ordered V3Al0.5Ga0.5 [#115] (-0.5% biaxial strain parallel to (001)) was studied in PET-OMat-S (machine-learned potential) (remark: doubtful: this method may have relaxed the cell to another structure than the given one), where its E(ε) − E(0) equals 0.582 meV atom⁻¹ and its average in-plane stress (tensile positive) equals -1.377 GPa.
Na2Cu2CrTe4 [C2/m] was studied in PET-OMat-S (machine-learned potential) (remark: without LO-TO splitting), where its ω_max(Γ) equals 210 cm⁻¹.